{"compound": "Mg2AlTaO6", "space_group": "R3", "method": "DFT-r2SCAN", "density [g cm⁻³]": 5.74, "E_hull (compound itself excluded from the hull) [meV/atom]": 34, "cohesive energy per atom [eV per atom]": 6.33}
{"compound": "Ga2 Ni2 Ru1 Zn1", "space_group": "Pmma, no. 51", "method": "DFT-r2SCAN", "density [g cm⁻³]": 9.44, "E_hull (compound itself excluded from the hull) [meV/atom]": 16, "cohesive energy per atom [eV per atom]": 4.14, "density of states at the Fermi level [per eV per atom]": 0.35}
{"compound": "O2 Rb2 S1 Zr1", "space_group": "Cmcm, no. 63", "method": "DFT-r2SCAN", "density [g cm⁻³]": 3.88, "E_hull (compound itself excluded from the hull) [meV/atom]": 46, "cohesive energy per atom [eV per atom]": 5.07}
{"compound": "double perovskite Ca2MgWO6", "method": "r2SCAN+rVV10", "density [g cm⁻³]": 5.57, "E_hull (compound itself excluded from the hull) [meV/atom]": -33, "cohesive energy per atom [eV per atom]": 6.24}